| Compound | Symmetry | System | Method | Remark | Result |
|---|---|---|---|---|---|
| rhombohedral Bi2Te3 | R-3m | O in an interstitial position, chemical potentials referenced to the elemental phases | r2SCAN+rVV10 with HSE06 band edges | a lower state may be missing; not checked against measurements | formation energy with the Fermi level at midgap -0.50 eV; thermodynamically stable charge state at E_F = E_VBM + E_g/2 0.00 e |
| Al2MgO4 spinel | Fd-3m | substitutional Sr on the Al site, chemical potentials referenced to the elemental phases | DFT-HSE06 | a lower state may be missing; not checked against measurements | formation energy with the Fermi level at midgap 4.60 eV; thermodynamically stable charge state at E_F = E_VBM + E_g/2 -1 e; E_form at the VBM (q = +1) 6.65 eV; E_form at the VBM (q = 0) 7.17 eV; E_form at the VBM (q = -1) 8.19 eV |
| CdMg3Te4 | P-43m | C in an interstitial position, ordered compound, μ_i set to the pure elements | rev-vdW-DF2 with HSE06 band edges | a lower state may be missing; not checked against measurements | formation energy with the Fermi level at midgap 5.17 eV; thermodynamically stable charge state at E_F = E_VBM + E_g/2 0.00 e |
| S3SeZn4 | P-43m | substitutional P on the Se site, ordered compound, μ_i set to the pure elements | DFT-HSE06 | not checked against measurements | formation energy with the Fermi level at midgap 1.74 eV; thermodynamically stable charge state at E_F = E_VBM + E_g/2 -1 e; E_form at the VBM (q = +1) 2.14 eV; E_form at the VBM (q = 0) 2.57 eV; E_form at the VBM (q = -1) 3.26 eV |
| rutile F2Mg | P4_2/mnm | Ag in an interstitial position, chemical potentials referenced to the elemental phases | r2SCAN with HSE06 band edges | a lower state may be missing; the guest may have taken a host atom's site; not checked against measurements | formation energy with the Fermi level at midgap 4.05 eV; thermodynamically stable charge state at E_F = E_VBM + E_g/2 1 e |
| Al7InN8 | Cm | substitutional Ce on the In site, ordered compound, μ_i set to the pure elements | r2SCAN with HSE06 band edges | not checked against measurements | formation energy with the Fermi level at midgap -1.06 eV; thermodynamically stable charge state at E_F = E_VBM + E_g/2 1 e |
| Ge4SeS3 | P-1 | Nb on Ge's site, an ordered alloy, on the 2i site with 3 S neighbours at a mean 2.44 Å, with the pure elements as reservoirs | r2SCAN+rVV10 with HSE06 band edges | not checked against measurements | formation energy with the Fermi level at midgap -0.25 eV; thermodynamically stable charge state at E_F = E_VBM + E_g/2 0.00 e |
| Al2AsSb | P-4m2 | substitutional Pd on the Al site, ordered compound, μ_i set to the pure elements | r2SCAN+rVV10 with HSE06 band edges | not checked against measurements | formation energy with the Fermi level at midgap 1.80 eV; thermodynamically stable charge state at E_F = E_VBM + E_g/2 0.00 e |